Computed values

amorphous InGaZnO4 of low density (4.75 g/cm³), O atom (bonded to 2 Ga and 1 Zn; 3.38 Å from the defect) at an O vacancy holding one H (charge +1; as H on metal; the missing O was bonded to 3 In; nearest metals In at 2.0 Å, In at 2.2 Å, In at 2.3 Å, Ga at 3.2 Å and Zn at 3.6 Å) by r²SCAN (remark: not checked against measurements; a learned potential made the glass; without the cell's charged background, about 0.2 eV higher per unit of positive charge; with the core hole its sign may differ) → initial-state O 1s binding energy relative to the average for oxygen in the defect-free film 0.31 eV, initial-state chemical shift of the O 1s XPS binding energy from the same atom's defect-free value 0.08 eV